DFT results

| formula | space group | system | method | remark | result | observed |
|---|---|---|---|---|---|---|
| Y<sub>3</sub>AuAl<sub>3</sub>Si<sub>2</sub> | P31m | neutral gold antisite on the yttrium site, 54 atoms per supercell | r²SCAN | - | density of states within about 0.4 eV of the Fermi level 0.420 states/eV per atom | - |
| Mg<sub>2</sub>HgZn<sub>2</sub>Se<sub>5</sub> | I-4m2 | (100) slab, t<sub>film</sub> = 6.2 Å | HSE | - | calculated band gap 2.27 eV | - |
| rock-salt SnTe | Fm-3m | Ta substituting for Sn, 1 in 16 | HSE | doubtful: it includes the strain energy of another functional's geometry | substitution energy 2.03 eV | - |
| Ge<sub>3</sub>Si | R3m | neutral silicon antisite on the germanium site (site 3 of 6), in the germanium-rich limit, using a cell of 72 atoms | MACE-MPA-0 (machine-learned potential) | - | defect formation energy -0.09 eV | - |
| Mn<sub>2</sub>Ga<sub>2</sub>Ge | P-3m1 | (10-10) slab, t<sub>film</sub> = 3.5 Å | GGA-PBEsol | - | surface energy 1.83 J/m2 | - |
| Ca<sub>3</sub>Pt<sub>2</sub>Ga<sub>9</sub> | C2/m | tantalum incorporated on the calcium sublattice (16-fold site), on 1 of 6 sublattice sites | r2SCAN+D3(BJ)+SOC | doubtful: it includes the strain energy of another functional's geometry | substitution energy 3.33 eV | - |
| In<sub>2</sub>S<sub>2</sub>Se | R-3m | freestanding sheet, 1-layer-thick film | r2SCAN+D3(BJ) | - | energy of formation -0.71 eV/atom | - |
| ScHfIrCo | F-43m | - | BEEF-vdW | - | net moment 0.25 μB/atom | - |
| Hg<sub>2</sub>Zn<sub>3</sub>S<sub>5</sub> | Imm2 | (100) slab, t<sub>film</sub> = 5.9 Å | r²SCAN | - | surface energy 0.42 J/m2 | - |
| Hf<sub>2</sub>Zr<sub>2</sub>NbN<sub>5</sub> | I4mm | (110) slab, t<sub>film</sub> = 4.5 Å | r²SCAN | - | surface energy 1.56 J/m2 | - |
| CdHg<sub>2</sub>Zn<sub>2</sub>Te<sub>5</sub> | Cm | - | mBEEF | - | calculated widest gap near the Fermi level 0.368 eV; calculated gap between filled and empty levels 0.368 eV | - |
| YRhAl<sub>4</sub>Ge<sub>2</sub> | R-3m | (11-20) slab, t<sub>film</sub> = 4.1 Å | HSEsol | - | density of states within about 0.2 eV of the Fermi level 0.191 states/eV per atom | - |
| D024 TiPt<sub>3</sub> | - | vanadium incorporated on the titanium sublattice (site 2 of 2), on 1 of 8 sublattice sites | r²SCAN | - | substitution energy 1.74 eV | - |
| HfSe<sub>2</sub> | Pca2<sub>1</sub> | - | SevenNet-l3i5+D3(BJ) (machine-learned potential) | - | volume 21.9 Å³/atom | - |
| w-BN | P6<sub>3</sub>mc | chlorine incorporated on the nitrogen sublattice, Cl doping level: 6.25% | DD-r2SCANH | doubtful: the cells may differ in a second way, such as a distortion that only some of them made, so their differences needn't come from the stated change | calculated widest gap near the Fermi level 5.111 eV; calculated gap between filled and empty levels 5.111 eV | undoped BN (phase not stated): band gap = 6.4 eV (300 K, indirect) |
| IrNi<sub>3</sub>CuAl<sub>5</sub> | P4mm | - | GGA-PBEsol | - | calculated band gap 0.00 eV | - |